Computed values

Crystal	Symmetry	Theory	Density of states within about 0.2 eV of the Fermi level [states/eV per atom]	Spin polarisation near the Fermi level [%]	Largest spin moment on one atom [μB]
AgCNi3	Pm-3m	DFT-PBEsol	0.911	10.15	0.155